First-principles data

crystal & symmetry & system & method & remark & result \\
\hline
Ti$_{4}$SiC$_{2}$S & P$\bar{6}$m2 & - & HSE06 & - & density of states N(E) averaged over approximately E$_{F}$ ± 0.4 eV 0.282 states/eV per atom \\
La8Si5As & I-4 & neutral As-on-Si antisite (site 1 of 2), 28-atom cell & r2SCAN+SOC & - & density of states N(E) averaged over approximately E$_{F}$ ± 0.4 eV 0.664 states/eV per atom \\
Sr$_{2}$RhZn & R3m & neutral zinc vacancy (VZn), 28-atom cell & PBEsol & - & density of states N(E) averaged over approximately E$_{F}$ ± 0.4 eV 0.587 states/eV per atom \\
Ti$_{8}$Co$_{3}$Ag & P4/mmm & copper at the silver position (CuAg), 1 in 4 & PBEsol & - & density of states N(E) averaged over approximately E$_{F}$ ± 0.4 eV 0.886 states/eV per atom; spin polarization P close to the Fermi level 0.36 %; largest local magnetic moment (spin contribution) 0.370 μ_B \\
Sc5Al3 & P4/mmm & neutral He interstitial, 32-atom cell & mBEEF & - & density of states N(E) averaged over approximately E$_{F}$ ± 0.4 eV 0.808 states/eV per atom \\
Ti$_{4}$GaC$_{3}$ & P6$_{3}$/mmc & - & r2SCAN+SOC & - & density of states N(E) averaged over approximately E$_{F}$ ± 0.4 eV 0.244 states/eV per atom \\
Fe$_{5}$Sn & P$\bar{3}$m1 & - & GAM & - & density of states N(E) averaged over approximately E$_{F}$ ± 0.4 eV 0.634 states/eV per atom; spin polarization P close to the Fermi level -44.92 %; largest local magnetic moment (spin contribution) 2.686 μ_B \\
Ag$_{10}$FeCu$_{5}$ & I4mm & far pair & r2SCAN & - & density of states N(E) averaged over approximately E$_{F}$ ± 0.4 eV 0.381 states/eV per atom; spin polarization P close to the Fermi level -27.01 %; total magnetization of the cell 6.329 μ_B; largest local magnetic moment (spin contribution) 3.187 μ_B \\
Sc$_{3}$InO$_{2}$ & Pmmn & germanium at the indium position (GeIn), 1 in 4 & r2SCAN+D3(BJ) & - & density of states N(E) averaged over approximately E$_{F}$ ± 0.4 eV 0.355 states/eV per atom \\
CaYZn4 & Immm & neutral Y interstitial, 24-atom cell & HSE06 & - & density of states N(E) averaged over approximately E$_{F}$ ± 0.4 eV 0.482 states/eV per atom \\
Ti$_{5}$VGa$_{6}$ & Immm & neutral gallium vacancy (Vac$_\text{Ga}$) (next to 4 Ga, 6 Ti and 2 V), 36-atom cell & optPBE-vdW & - & density of states N(E) averaged over approximately E$_{F}$ ± 0.4 eV 0.752 states/eV per atom \\
Hf$_{2}$TiCN$_{2}$ & P$\bar{3}$m1 & neutral hafnium vacancy (VHf), 24-atom cell & PBEsol & - & density of states N(E) averaged over approximately E$_{F}$ ± 0.4 eV 0.282 states/eV per atom \\
LaPtGeN & P4/nmm & - & r2SCAN & - & density of states N(E) averaged over approximately E$_{F}$ ± 0.4 eV 0.356 states/eV per atom \\
Ca$_{2}$Zn$_{4}$Ga$_{3}$Si & P$\bar{4}$m2 & neutral zinc vacancy (VZn) (site 3 of 3), 30-atom cell & r2SCAN+D4 & - & density of states N(E) averaged over approximately E$_{F}$ ± 0.4 eV 0.280 states/eV per atom \\
Pt$_{7}$Cu & Fm$\bar{3}$m & - & vdW-DF-cx & - & density of states N(E) averaged over approximately E$_{F}$ ± 0.4 eV 1.199 states/eV per atom \\
LaScAl$_{4}$ & C2/m & - & rSCAN & - & density of states N(E) averaged over approximately E$_{F}$ ± 0.4 eV 0.543 states/eV per atom \\
SrCu$_{4}$As$_{2}$ & P4$_{2}$/mnm & silver at the copper position (AgCu), 1 in 16 & LDA & - & density of states N(E) averaged over approximately E$_{F}$ ± 0.4 eV 0.259 states/eV per atom \\
Ti4Zn & Fmmm & - & LDA & - & density of states N(E) averaged over approximately E$_{F}$ ± 0.4 eV 1.283 states/eV per atom \\
FeIr$_{3}$ & Pm$\bar{3}$m & cadmium at the iron position (CdFe), 1 in 8 & PBEsol & doubtful & density of states N(E) averaged over approximately E$_{F}$ ± 0.4 eV 1.126 states/eV per atom; spin polarization P close to the Fermi level 10.91 %; total magnetization of the cell 7.552 μ_B; largest local magnetic moment (spin contribution) 2.472 μ_B \\
CoTi$_{2}$Si$_{2}$ & P4/mbm & neutral cobalt-on-silicon antisite defect (CoSi), 30-atom cell & r2SCAN & - & density of states N(E) averaged over approximately E$_{F}$ ± 0.4 eV 0.561 states/eV per atom \\
Ti$_{3}$Ta$_{2}$NbRu$_{6}$ & I4/mmm & - & r2SCAN-L & - & density of states N(E) averaged over approximately E$_{F}$ ± 0.4 eV 1.113 states/eV per atom \\
Ta$_{2}$NbWS$_{8}$ & Pmm2 & neutral tantalum vacancy (VTa) (site 2 of 2), 24-atom cell & r2SCAN+D3(BJ) & - & density of states N(E) averaged over approximately E$_{F}$ ± 0.4 eV 0.484 states/eV per atom \\
HfZrSn & P31m & niobium at the hafnium position (NbHf), 1 in 9 & PBEsol & - & density of states N(E) averaged over approximately E$_{F}$ ± 0.4 eV 0.570 states/eV per atom \\
BaSrGe3 & C2/c & - & r2SCAN+SOC & - & density of states N(E) averaged over approximately E$_{F}$ ± 0.4 eV 0.454 states/eV per atom \\
V$_{2}$MoMn & Fm$\bar{3}$m & - & AM05 & - & density of states N(E) averaged over approximately E$_{F}$ ± 0.4 eV 0.643 states/eV per atom \\
Mg$_{5}$Rh$_{6}$Bi & C2/m & neutral magnesium-on-rhodium antisite defect (MgRh) (8-fold site), 36-atom cell & HISS & - & density of states N(E) averaged over approximately E$_{F}$ ± 0.4 eV 0.200 states/eV per atom \\
1T-NbS$_{2}$ & - & selenium at the sulfur position (SeS), 1 in 18 & GFN1-xTB (tight binding) & doubtful: it relaxed to a cell whose proportions differ from the given one's by over 8% & density of states N(E) averaged over approximately E$_{F}$ ± 0.4 eV 0.906 states/eV per atom \\
Sb$_{4}$As$_{2}$TeS$_{3}$ & Cm & - & rev-vdW-DF2 & - & density of states N(E) averaged over approximately E$_{F}$ ± 0.4 eV 0.075 states/eV per atom \\
CaPdSn & P31m & silver at the palladium position (AgPd) (next to 6 Ca and 3 Sn), 1 in 9 & SOGGA & - & density of states N(E) averaged over approximately E$_{F}$ ± 0.4 eV 0.518 states/eV per atom \\
IrRh$_{6}$Pd & P4/mmm & copper at the palladium position (CuPd), 1 in 4 & PBEsol & - & density of states N(E) averaged over approximately E$_{F}$ ± 0.4 eV 1.265 states/eV per atom \\
In7As3Sb4 & C2/m & - & mBEEF & - & density of states N(E) averaged over approximately E$_{F}$ ± 0.4 eV 0.506 states/eV per atom \\
FePt3 & I4/mmm & neutral Fe-on-Pt antisite (site 1 of 2), 32-atom cell & r2SCAN & - & density of states N(E) averaged over approximately E$_{F}$ ± 0.4 eV 0.774 states/eV per atom; spin polarization P close to the Fermi level -19.33 %; total magnetization of the cell 37.4 μ_B; largest local magnetic moment (spin contribution) 3.476 μ_B \\